{"formula": "ZnPbS2", "sg": "P4/nmm", "case": "under an applied pressure of 2 GPa", "xc": "LDA", "electronic density of states near the Fermi level (within about 0.2 eV) [states/eV per atom]": 0.222}